According to DFT-r2SCAN, Bi1 F6 Hg1 Rb1 (#149) has a frequency of the lowest Γ-point optical mode (negative values denote imaginary frequencies) of -54.40 cm⁻¹, a mean electronic dielectric constant ε_∞ of 2.367, a directionally averaged long-wavelength refractive index of 1.538 and an optical anisotropy Δn (n_e − n_o) of -0.163.
According to WC, silver tetracyanoborate (AgBC₄N₄) (#215) has a V/N of 18.6 Å^3/atom.
Experimentally, TiAl (P4/mmm) has a formation enthalpy of -75 kJ/mol (298 K). According to PET-OMAD-S (machine-learned potential), CsCl-type titanium monoaluminide has a formation enthalpy of -0.31 eV per atom.
At the N12-SX level, SrCa5Se6 (C2/m) shows a theoretical bandgap of 3.04 eV.
At the DFT-r2SCAN level, Ti3Ru (Cmcm) shows a density of 6.515 g/cm³, an average distance from each atom to its closest neighbor of 2.640 angstrom, an a of 6.460 angstrom, a unit cell dimension b of 8.968 angstrom, a c lattice constant of 4.306 angstrom and a shortest Ru nearest-neighbor distance of 2.627 angstrom.
According to DFT-PBEsol, strontium metagermanate (SrGeO₃) (#221) has a near-Fermi-level density of states (DOS, window half-width ≈ 0.2 eV) of 0.121 states/eV per atom.
At the DFT-PBEsol level, Cd3 Mg1 S1 Te3 (#6) shows a frequency of the lowest Γ-point optical mode (negative values denote imaginary frequencies) of 26.42 cm⁻¹.
At the DFT-PBEsol level, 211 MAX phase vanadium aluminium carbide ((11-20) biaxial strain, ε = -1.5%) shows a frequency of the lowest Γ-point optical mode (negative values denote imaginary frequencies) of 115.5 cm⁻¹.